Calculated properties

formula  space group  case  method  remark  result  experimental value
bcc iron  -  -  r²SCAN  -  max. atomic moment 2.81 Bohr magnetons; volume magnetization μ0M 2.62 T; modulus of the electron spin polarization P(EF) 66 %; ferromagnetic stabilization energy relative to the lowest competing magnetic order 365 meV per magnetic atom  ordered moment 2.2 μB (for Fe, polarized neutron diffraction), saturation magnetisation 2.15 T (α, 298 K)
AlScSm  I4/mmm, No. 139  -  r²SCAN  4f moments left out; the magnetic order is undecided  max. atomic moment 0.07 Bohr magnetons; volume magnetization μ0M 0.04 T; modulus of the electron spin polarization P(EF) 32 %  -
SrCaYAgHg2O6  P21/m  -  HSE06  -  computed band gap 2.93 eV  -
HgBiO2Cl  P21/m, No. 11  (101) surface plane  r2SCAN+D4  -  γ_surf 0.42 J m⁻²  -